PbBi2Po2S2 [R-3m] by r²SCAN+rVV10 shifted to the HSE06 gap → refractive index perpendicular to the c axis at 589 nm 6.42, refractive index along the c axis at 589 nm 5.42
Li5PaSe5 [C2/m] by r2SCAN meta-GGA → shortest Li–Se distance 2.56 Å, shortest Pa–Se distance 2.73 Å
InHf5S8 [C2/m] by r2SCAN meta-GGA → Im ε_inter at ħω = 3 eV 5.6, Im ε_inter at ħω = 5 eV 6.1
Co4Ga [I4/m] by r2SCAN meta-GGA → real part of the relative permittivity at 633 nm -9.2, ε″(633 nm) 18
Sr2Ni3IrSn4 [P-4m2] by r2SCAN meta-GGA → shortest Ni–Sn distance 2.59 Å, shortest Ir–Sn distance 2.62 Å, shortest Sr–Sn distance 3.38 Å
ScAuSi [P63mc] by HSE06 hybrid DFT → calculated E_g^SOC 0.00 eV
Ti2Ir2Cu2GaAl [P-4m2] by r2SCAN meta-GGA → reflectance trough wavelength 460 nm, R at the reflectance dip 43 %
LiMgMoF6 [P-31c] by r²SCAN+U → principal component of the electric field gradient at the fluorine site 8.04 ×10²¹ V/m², quadrupole asymmetry parameter for fluorine 0.66
K5InI6 [C2/m] by r²SCAN+rVV10 → mean energy of the filled iodine 5p states measured from the valence band edge -1.63 eV
CsRbAsP2 [Fmmm] by r²SCAN+rVV10 → E(VB) − E(VB−1) 0.90 eV
V6PtGa [Amm2] by r2SCAN meta-GGA → worst-axis ρ_0λ 18.0 ×10⁻¹⁶ Ω m², charge-current spin polarization P_j -1 %
C11H13FN2O5 [P-1] by r²SCAN+rVV10 → elastic constant C24 1.5 GPa, elastic constant C25 4.0 GPa, elastic constant C26 2.3 GPa, elastic constant C34 -6.0 GPa, elastic constant C35 -0.4 GPa, elastic constant C36 -0.3 GPa
Cs3CaGe2Br9 [P-3m1] by r²SCAN+rVV10 shifted to the HSE06 gap → photon energy at which the direct absorption coefficient reaches 1 μm⁻¹ 2.90 eV, calculated offset of the absorption onset above the band gap 0.10 eV, photon energy at which the direct absorption coefficient reaches 10 μm⁻¹ 3.21 eV, direct optical absorption coefficient α at λ = 589 nm 0.00 per μm, η_max of an ideal 0.5 μm thick solar cell (direct transitions only) 5.8 %
MgMn5FeO12 [P1] by r²SCAN+U+rVV10 → electron occupation of the 3d subshell per manganese atom 4.8, mean energy of the filled manganese 3d states measured from the valence band edge -4.62 eV, electron occupation of the 3d subshell per iron atom 5.6, mean energy of the filled iron 3d states measured from the valence band edge -6.37 eV, electron occupation of the 2p subshell per oxygen atom 5.0, mean energy of the filled oxygen 2p states measured from the valence band edge -3.83 eV
Hf3IrZn2 [P-3m1] by r2SCAN meta-GGA → Im ε_inter at ħω = 3 eV 12, Im ε_inter at ħω = 5 eV 12
Sr5MnS6 [C2/m] by r²SCAN+rVV10 → mean atomic volume 26 Å3/atom
Ba3Bi2O [Pbam] by r²SCAN+rVV10 → bulk/shear modulus ratio 1.68, compressional wave velocity 2.95 km s⁻¹, v_t 1.70 km s⁻¹, Debye-averaged speed of sound 1.89 km s⁻¹, Debye temperature θ_D 172 K, minimum lattice thermal conductivity 0.33 W/(m·K)
Rb2(O2)F2 [P21/c] by r2SCAN meta-GGA → effective mass of electrons 18.00 m₀
TlCaF5 [C2/c] by r2SCAN meta-GGA → formation energy -2.9 eV per atom
K2TlCeBr6 [P21/c] by r²SCAN+U → μ_0M_s 0.031 T
BaLaPd2Sb2 [P-3m1] by r²SCAN+rVV10 → orbital-resolved DOS at E_F for Ba 5d (eV⁻¹ per Ba atom) 0.13, orbital-resolved DOS at E_F for La 5d (eV⁻¹ per La atom) 0.27, orbital-resolved DOS at E_F for La 4f (eV⁻¹ per La atom) 0.045, orbital-resolved DOS at E_F for Pd 4d (eV⁻¹ per Pd atom) 0.20, orbital-resolved DOS at E_F for Sb 5s (eV⁻¹ per Sb atom) 0.010, orbital-resolved DOS at E_F for Sb 5p (eV⁻¹ per Sb atom) 0.33
C18H12N2NiO4 [C2/m] by r²SCAN+rVV10 → ΔE_hull 198 meV atom⁻¹, cohesive energy of the solid 5.42 eV per atom, mass density 1.60 g/cc
Ti2WP2 [P4/mbm] by r2SCAN meta-GGA → electron occupation of the 3d subshell per titanium atom 3.1, centroid of the occupied Ti 3d PDOS (E_F = 0) -2.77 eV, electron occupation of the 5d subshell per tungsten atom 5.3, centroid of the occupied W 5d PDOS (E_F = 0) -3.00 eV, electron occupation of the 3p subshell per phosphorus atom 3.6, centroid of the occupied P 3p PDOS (E_F = 0) -5.37 eV
ordered Ga0.5Al0.5 [I41/amd] by r2SCAN meta-GGA → mean atoms-in-molecules (AIM) charge on Ga -0.56 e, mean atoms-in-molecules (AIM) charge on Al 0.56 e
Ce3ReN6 [Cmc21] by r2SCAN meta-GGA → formation energy -1.3 eV per atom
Ca2TaN3 [Cmc21] by r2SCAN meta-GGA → E(VB) − E(VB−1) 0.07 eV
Ba2MgIn6 [P-3m1] by r2SCAN meta-GGA → mean atomic volume 30 Å3/atom
La2PtZnIn [P21/m] by r2SCAN meta-GGA → orbital-resolved DOS at E_F for La 5d (eV⁻¹ per La atom) 0.71, orbital-resolved DOS at E_F for La 4f (eV⁻¹ per La atom) 0.089, orbital-resolved DOS at E_F for Pt 5d (eV⁻¹ per Pt atom) 0.13, orbital-resolved DOS at E_F for Zn 3d (eV⁻¹ per Zn atom) 0.009, orbital-resolved DOS at E_F for In 5s (eV⁻¹ per In atom) 0.028, orbital-resolved DOS at E_F for In 5p (eV⁻¹ per In atom) 0.55
Mg2RhAu4 [I4/mmm] by r2SCAN meta-GGA → colour parameter L* 79, CIE a* 5, CIELAB b* -3, C* (CIELAB color) 6
Y8SnGe5 [I-4] by r2SCAN meta-GGA → electron occupation of the 4s subshell per germanium atom 1.4, centroid of the occupied Ge 4s PDOS (E_F = 0) -8.42 eV, electron occupation of the 4p subshell per germanium atom 3.3, centroid of the occupied Ge 4p PDOS (E_F = 0) -2.16 eV
LaAgIn5 [P4/mmm] by r2SCAN meta-GGA → mean atomic volume 26 Å3/atom
Ag2BiAsTe4 [P2/m] by r²SCAN+rVV10 → Im ε_inter at ħω = 0.5 eV 4.8, Im ε_inter at ħω = 0.75 eV 2.8, Im ε_inter at ħω = 1 eV 7.2, Im ε_inter at ħω = 1.25 eV 26, Im ε_inter at ħω = 1.5 eV 70, Im ε_inter at ħω = 2 eV 71